Calculated properties

SG4 gives MgZnTiSnO6 in No. 146 (remark: doubtful: it includes the strain energy of another functional's geometry) a Zn2TiSnO6–Mg2TiSnO6 mixing energy (R3 endmembers as reference) of -8.656 meV per atom.